DFT results

Task: estimate the HSE result for CdZnSeTe (space group I212121) (at 8 GPa).
Answer: distance from cadmium to the furthest atom in its first coordination sphere 2.699 Å and ΔV/V_0 -11.68 %

Q: What does HSE give for AlCdCuS3 (space group No. 8) (+1% biaxial strain parallel to (001))?
A: The distance from cadmium to the furthest atom in its first coordination sphere is 2.593 Å and the perpendicular strain ε_⊥ along the (001) normal is -1.091 %.

Task: estimate the HSE result for CdSr2AsSb (space group No. 36) (+0.5% biaxial strain parallel to (010)).
Answer: distance from cadmium to the furthest atom in its first coordination sphere 3.010 Å and perpendicular strain ε_⊥ along the (010) normal -0.361 %

Task: estimate the r²SCAN result for BiInCdMg (space group No. 47).
Answer: distance from cadmium to the furthest atom in its first coordination sphere 3.449 Å

Task: estimate the HSE result for ordered Cd0.75Zn0.25Se0.75Te0.25 (space group No. 6) (-2.4% biaxial strain parallel to (010)).
Answer: distance from cadmium to the furthest atom in its first coordination sphere 2.803 Å and perpendicular strain ε_⊥ along the (010) normal 2.542 %

Task: estimate the r²SCAN result for ordered Mg0.4Cd0.6S (space group No. 44).
Answer: distance from cadmium to the furthest atom in its first coordination sphere 2.551 Å

Task: estimate the HSE result for Zn2CdS2Se (space group No. 21) (+1.5% biaxial strain parallel to (001)).
Answer: distance from cadmium to the furthest atom in its first coordination sphere 2.582 Å and perpendicular strain ε_⊥ along the (001) normal -1.244 %

Q: What does r²SCAN give for ordered Cd0.25Zn0.75S (space group No. 38)?
A: The distance from cadmium to the furthest atom in its first coordination sphere is 2.497 Å.

Task: estimate the r²SCAN result for SnCdSiO5 (space group No. 15) (-0.8% [001] uniaxial strain).
Answer: distance from cadmium to the furthest atom in its first coordination sphere 2.464 Å and mean strain normal to the load axis 0.097 %

Q: What does HSE give for ordered CdSiP0.5Sb0.5As (space group No. 5) (-1% [010] uniaxial strain)?
A: The distance from cadmium to the furthest atom in its first coordination sphere is 2.789 Å and the mean strain normal to the load axis is 0.346 %.

Task: estimate the HSE result for Cd5ZnMgTe7 (space group No. 8) (at a pressure of 1 GPa).
Answer: distance from cadmium to the furthest atom in its first coordination sphere 2.821 Å and ΔV/V_0 -2.343 %

Task: estimate the r²SCAN result for Cd4BeMgSe2Te4 (space group No. 5) (-1% [010] uniaxial strain).
Answer: distance from cadmium to the furthest atom in its first coordination sphere 2.822 Å and mean strain normal to the load axis 0.383 %

Task: estimate the HSE result for ordered CdSe0.6Te0.4 (space group No. 44) (-0.8% biaxial strain parallel to (010)).
Answer: distance from cadmium to the furthest atom in its first coordination sphere 2.834 Å and perpendicular strain ε_⊥ along the (010) normal 0.745 %

Q: What does r²SCAN give for Ag3CdPt6 (space group No. 6) (+2.25% biaxial strain parallel to (010))?
A: The distance from cadmium to the furthest atom in its first coordination sphere is 2.946 Å and the perpendicular strain ε_⊥ along the (010) normal is -1.706 %.

Task: estimate the HSE result for Li2CdGeSe2Te2 (space group Fmm2) (-1% biaxial strain in the (010) plane).
Answer: distance from cadmium to the furthest atom in its first coordination sphere 2.828 Å and perpendicular strain ε_⊥ along the (010) normal 0.602 %

Task: estimate the r²SCAN result for orthorhombic cadmium diphosphide.
Answer: distance from cadmium to the furthest atom in its first coordination sphere 2.616 Å